We ran DD-RSH-CAM, as a correction to r²SCAN+rVV10 on the monoclinic BaC2O2N4·3H2O(100) surface (P2_1/c, #14) (remark: about 0.7 eV more on a face of like energy) and found that its depth of the valence band maximum below the vacuum level from DD-RSH-CAM is 8.00 eV and its DD-RSH-CAM electron affinity is -0.12 eV. When the (100) surface of PbMgI4 (P2/m) is calculated with DD-RSH-CAM, as a correction to r²SCAN+rVV10, the depth of the valence band maximum below the vacuum level from DD-RSH-CAM is 6.55 eV and the DD-RSH-CAM electron affinity is 2.79 eV. When the monoclinic Ca3Ga2N4(010) surface (C2/c, #15) is calculated with DD-RSH-CAM, as a correction to r²SCAN+rVV10, the depth of the valence band maximum below the vacuum level from DD-RSH-CAM is 4.21 eV and the DD-RSH-CAM electron affinity is 0.62 eV.